formula	system	functional	remark	result
bare β-Si3N4(0001)	reaction Ti(NMe2)3* → Ti(NMe2)2* + NMe2* (further dissociation; following Ti(NMe2)4 → Ti(NMe2)3* + NMe2*; the grafted Ti is bonded to three N of the surface), calculated in a cell of 1.50 square nanometers	r²SCAN+rVV10	the initial surface has a lower form	zero-point correction to the reaction energy -0.05 eV
Si0.5Ge0.5(100)(2×1) with two F per dimer (one on each atom)	etch step (*Ge)(*Si)GeF2 + H(g) → (*Si)GeHF2 + *Ge• (H• breaking the Ge-Ge back bond; once the site has reacted with 1 F2), at a site with one Ge that starts bonded to F at 1.72, F at 1.78, Si at 2.40 and Ge at 2.43 Å, whose 2.43 Å bond breaks, 1.22 nm² cell	r²SCAN+rVV10	one random arrangement of the alloy	ZPE correction to the reaction energy (separated reactants → product) 0.20 eV